rSCAN predicts that ZrTiPt2Si4 (space group Pm) (remark: doubtful: it includes the strain energy of another functional's geometry) has a formation energy of -0.5 eV per atom.